First-principles data

| Formula | System | Functional | Remark | Interatomic potential energy U(r) at r = 2.2 Å [eV] | Interatomic potential energy U(r) at r = 2.4 Å [eV] | Interatomic potential energy U(r) at r = 2.6 Å [eV] | Interatomic potential energy U(r) at r = 2.8 Å [eV] | Interatomic potential energy U(r) at r = 3 Å [eV] | Interatomic potential energy U(r) at r = 3.25 Å [eV] |
|---|---|---|---|---|---|---|---|---|---|
| an isolated pair of neutral Ca and Ba atoms | lowest electronic state found, relative to the separate atoms | scalar-relativistic LDA | not checked against measurements | 2.848 | 1.498 | 0.825 | 0.459 | 0.279 | 0.150 |